DFT results

Calculations on orthorhombic Na2UTeO7(010) (Ama2) (terminated by half a plane of Na2Te2, with O and 2 O beneath) with r2SCAN yield a surface energy of 1.07 J/m2.
With r2SCAN+rVV10 with HSE06 band edges, we obtain for Se on S's site in WSeS (P-3m1) (in the growth that favours it most) an E_form (E_F at midgap) of -0.04 eV.
With r2SCAN with HSE06 band edges, we obtain for a vacant Ag site in orthorhombic Na3AgO2 (Ibam) (remark: further charges may be stable) a 0–0 transition energy for electron capture starting from charge state 0 of 1.41 eV, an E_rel (e⁻ capture at q = 0) of 0.52 eV, an average phonon energy ⟨ħω⟩ for electron trapping at a defect of charge 0 of 38 meV, a S (Huang–Rhys, lower bound) for e⁻ capture at q = 0 of 13.5, a classical CC-diagram barrier to nonradiative electron trapping by a defect of charge 0 of 0.38 eV and a peak photon energy emitted if electron capture by the 0 charge state is radiative of 0.89 eV.
Calculations on a (10-14)-oriented surface of rhombohedral scandium sulphate (Sc2(SO4)3) (R-3c) (ScO2-terminated, with O beneath, from the bulk band edges) with r2SCAN yield an ionization potential of 7.64 eV.